Calculated properties

* amorphous Ga-Zn oxide (Ga:Zn = 1:1), Ga atom (with a share of the trapped electrons; neighbours O at 1.90, 1.91 and 1.91 Å; nearest metal Ga at 2.54 Å; 1.88 Å from the defect) at an O vacancy (charge 0; the missing O was bonded to 3 Ga; nearest metals Ga at 1.5 Å, Ga at 1.9 Å, Ga at 2.1 Å, Zn at 3.2 Å and Zn at 3.6 Å): LAK ΔSCF on r²SCAN geometries (remark: not checked against measurements; a learned potential made the glass; includes a lasting rearrangement of the glass) Ga 2p BE shift vs. mean Ga BE of the defect-free film -0.47 eV
* amorphous Ga-Zn-O with Ga:Zn = 2:1, Ga atom (neighbours O at 1.80, 1.81, 1.86 and 1.89 Å; nearest metal Ga at 2.96 Å), no defects, quench #4: LAK ΔSCF on r²SCAN geometries (remark: not checked against measurements; a learned potential made the glass) Ga 2p BE shift vs. mean Ga BE of the defect-free film -0.04 eV